Computed values

compound, symmetry, system, method, result
TiNb3C4, Pm-3m, -, r²SCAN, wavenumber of the lowest-lying optical phonon at the Brillouin zone centre (negative if imaginary) 216.5 1/cm
Heusler Co2MnSn, -, -, GGA-PBEsol, wavenumber of the lowest-lying optical phonon at the Brillouin zone centre (negative if imaginary) 208.2 1/cm
Ba2LaNbO6, C2/m, +1% strain applied along the [100] axis, GGA-PBEsol, wavenumber of the lowest-lying optical phonon at the Brillouin zone centre (negative if imaginary) 59.59 1/cm
BeZnGe2N4, I-4, -, PET-OMat-S (machine-learned potential), "wavenumber of the lowest-lying optical phonon at the Brillouin zone centre (negative if imaginary) 190.7 1/cm; mean phonon thermal conductivity κ_ph at a temperature of 300 K 41.85 W/(m K); κ_L perpendicular to c at 300 K 40.64 W/(m K); κ_L,c(300 K) 44.27 W/(m K); isotropic average of the lattice thermal conductivity tensor at 300 K in the absence of isotopic disorder 49.11 W/(m K)"
Ga5P4Bi, R3m, -, SevenNet-0 (machine-learned potential), wavenumber of the lowest-lying optical phonon at the Brillouin zone centre (negative if imaginary) 22.54 1/cm
ScZrRuPt, F-43m, -1% biaxial strain in the (001) plane, PET-OMat-S (machine-learned potential), wavenumber of the lowest-lying optical phonon at the Brillouin zone centre (negative if imaginary) 97.60 1/cm
Sn2Hg2STe2Se, Pm, -, r²SCAN+rVV10, wavenumber of the lowest-lying optical phonon at the Brillouin zone centre (negative if imaginary) 16.52 1/cm
Cd4Zn3S6Se, R3m, pressure: 4 GPa, GGA-PBEsol, wavenumber of the lowest-lying optical phonon at the Brillouin zone centre (negative if imaginary) 21.19 1/cm
In3B2P2Sb3, R3m, -, GGA-PBEsol, wavenumber of the lowest-lying optical phonon at the Brillouin zone centre (negative if imaginary) 19.33 1/cm
Sr2MgSe3, Immm, -, PET-MAD-S 1.6 (machine-learned potential), wavenumber of the lowest-lying optical phonon at the Brillouin zone centre (negative if imaginary) -102.4 1/cm
In2Al2PSb3, R3m, -, PET-OMAD-S (machine-learned potential), "wavenumber of the lowest-lying optical phonon at the Brillouin zone centre (negative if imaginary) 29.32 1/cm; mean phonon thermal conductivity κ_ph at a temperature of 300 K 4.494 W/(m K); κ_L perpendicular to c at 300 K 5.697 W/(m K); κ_L,c(300 K) 2.087 W/(m K); isotropic average of the lattice thermal conductivity tensor at 300 K in the absence of isotopic disorder 4.510 W/(m K)"
Sc2FeRuIn2, Amm2, +3.6% strain applied along the [100] axis, r²SCAN, wavenumber of the lowest-lying optical phonon at the Brillouin zone centre (negative if imaginary) 105.6 1/cm